First-principles data

WCr (Imma), (001) surface, 12.8 Å film | DFT (LDA) (remark: doubtful: it includes the strain energy of another functional's geometry) | surface energy: 3.50 J/m2
LiTaF6 (R-3, rhombohedral), point defect Pb_Li, sublattice concentration 1/4 | AM05 | total magnetic moment per cell: 1 μ_B | largest local spin magnetic moment μ_spin: 0.253 μ_B
SrSnF6 (Fm-3m), (001) surface, 17.5 Å film | DFT (r2SCAN) | surface energy: 0.30 J/m2
(100) GaAlSb2 surface (Pmn21, orthorhombic), 13.0 Å slab | LAK | ionisation energy: 4.91 eV
Ti2Co3Ir (Pmn21) | MACE-MPA-0 (machine-learned potential) (remark: doubtful: it relaxed to a cell whose proportions differ from the given one's by over 8%) | polycrystalline shear wave velocity: 2.390 km/s | Debye temperature derived from elastic moduli: 343.7 K
Sr2PdAg (Fm-3m), (110) surface, 7.9 Å film | rev-vdW-DF2 | density of states N(E) averaged over approximately E_F ± 0.2 eV: 0.471 states/eV per atom
CdZn5S2Se4 (P1), As substituting for Se (site 2 of 4), 1 in 8 | DFT-PBEsol | lattice parameter along the a axis: 3.948 Å | unit-cell parameter b: 6.860 Å | unit-cell edge length c: 10.59 Å | mean distance between the dopant and its 4 nearest neighbours: 2.415 Å | volume change per atom: -0.290 %
Y4Au3Al (Pmm2, orthorhombic) | hybrid DFT (HSE06) | density of states N(E) averaged over approximately E_F ± 0.4 eV: 0.637 states/eV per atom
Ni3AgCu2Sn2 (Pm) | DFT-PBEsol | lattice parameter along the a axis: 4.784 Å | unit-cell parameter b: 4.310 Å | unit-cell edge length c: 5.333 Å | density: 9.794 g/cm³ | average nearest-neighbor distance: 2.590 Å | average distance between Cu and its 12 nearest neighbours: 2.689 Å
Ni6Au2Sn4BiSb (P1) | DFT-PBEsol | V/N: 17.3 Å³/atom
Cd4Se3Te (Pc), S substituting for Se (site 1 of 3), 1 in 12 | DFT-PBEsol | substitution energy E_sub: -0.09 eV
(001) VPt5Ni6 surface (Immm, orthorhombic), 16.9 Å slab | hybrid DFT (HSE06) (remark: doubtful: it includes the strain energy of another functional's geometry) | surface energy: 2.00 J/m2
TiPt5, (100) film, about 10 Å thick, with Cu for the outermost Pt | hybrid DFT (HSE06) | computed bandgap energy: 0.00 eV
Ta3Mo (Fm-3m), (110) surface, 6.9 Å film | DFT-PBEsol | workfunction: 4.81 eV
AuBi2Sb (R-3m), (10-10) surface, 5.0 Å film | r2SCAN+D4+SOC | density of states N(E) averaged over approximately E_F ± 0.2 eV: 0.346 states/eV per atom
MgRh2Al (P4/mmm, tetragonal) | DFT-PBEsol | second-order elastic constant C13: 102.3 GPa | second-order elastic constant C33: 246.9 GPa | second-order elastic constant C44: 101.5 GPa | Poisson's ratio (Voigt–Reuss–Hill average): 0.255 | polycrystalline longitudinal elastic wave velocity v_l: 6.094 km/s | polycrystalline shear wave velocity: 3.494 km/s
scheelite-type LiBiF4, point defect Cl_F, sublattice concentration 1/16 | DD-r2SCANH | computed largest spacing between adjacent energy levels near the Fermi level: 7.883 eV | computed occupied-unoccupied gap: 7.883 eV
Ti6Rh7Al16 (Fm-3m, cubic) | vdW-DF2 | density of states N(E) averaged over approximately E_F ± 0.4 eV: 0.566 states/eV per atom
(11-20) BaSrZn2SiSn surface (P3m1, trigonal), 8.9 Å slab | vdW-DF2 | electron affinity: 2.67 eV
FePtCu2 (P4mm) | PBEsol+DMFT | highest long-lived on-site d-electron moment in the paramagnetic (PM) phase: 2.414 μ_B | highest instantaneous on-site magnetic moment of the d electrons: 2.676 μ_B
rock-salt YN (Fm-3m, cubic), point defect Ru_Y, Ru doping level: 25% | BEEF-vdW | computed occupied-unoccupied gap: 0.000 eV
Ti6Ga2As (P-62m) | DFT (r2SCAN) | E_form: -0.63 eV/atom
W6PCl17 (Imm2, orthorhombic) | HSE12s (remark: doubtful: a missing or small moment may come from starting with too little spin, or none) | computed largest spacing between adjacent energy levels near the Fermi level: 0.435 eV | computed occupied-unoccupied gap: 0.214 eV
CaGeO3 (C2/c), (001) surface, 5.4 Å film | DFT (LDA) (remark: doubtful: it includes the strain energy of another functional's geometry) | surface energy: 0.92 J/m2
LaPd4Sn2 (I4/mcm) | WC | density of states N(E) averaged over approximately E_F ± 0.4 eV: 0.487 states/eV per atom
CrAsTe (P213), neutral Te-on-As antisite, 24-atom cell, from the pure elements | r2SCAN+rVV10 (remark: doubtful: it includes the strain energy of another functional's geometry) | E_f: 0.40 eV
YScRuAg (P4mm), (110) surface, 11.7 Å film | DFT-PBEsol | density of states N(E) averaged over approximately E_F ± 0.2 eV: 0.671 states/eV per atom
(11-20) Zn2In2O5 surface (R3m, rhombohedral), 5.2 Å slab | N12 | electron affinity: 4.31 eV
Al3BNP3 (Cm, monoclinic) | hybrid DFT (HSE06) | computed E_g^dir: 0.910 eV | hole effective mass m_h* harmonically averaged over directions: 0.358 mₑ
TaS2 (R-3m), Rh substituting for Ta, 1 in 8 | DFT (LDA) | density of states N(E) averaged over approximately E_F ± 0.4 eV: 0.450 states/eV per atom
Sc3Ni4P4 (C2/m), neutral P vacancy (6-fold site), 33-atom cell | mBEEF | density of states N(E) averaged over approximately E_F ± 0.4 eV: 0.381 states/eV per atom
Pd2Sn (Pnma) | mBEEF | density of states N(E) averaged over approximately E_F ± 0.4 eV: 0.329 states/eV per atom